When Li on Ga's site next to interstitial H in beta-Ga2O3 in C2/m (charge +1, at a 4-fold site of Ga, Cs symmetry, local vibrational mode: the highest of 2 found about its light atoms, mainly a stretch of O-H) is calculated with HSE06 at r2SCAN's lattice (remark: further local modes may be missing), the wave number within the harmonic approximation is 3740 1/cm.

When gaseous PCl2Br⁺ (doublet, cation of: bromodichlorophosphine) is calculated with ωB97X-D3(BJ), the vibrational wavenumber in the harmonic approximation (mode 1 out of 6, lowest first) is 160 1/cm, the vibrational wavenumber in the harmonic approximation (mode 2 out of 6, lowest first) is 177 1/cm, the vibrational wavenumber in the harmonic approximation (mode 3 out of 6, lowest first) is 249 1/cm, the vibrational wavenumber in the harmonic approximation (mode 4 out of 6, lowest first) is 441 1/cm, the vibrational wavenumber in the harmonic approximation (mode 5 out of 6, lowest first) is 623 1/cm and the vibrational wavenumber in the harmonic approximation (mode 6 out of 6, lowest first) is 673 1/cm.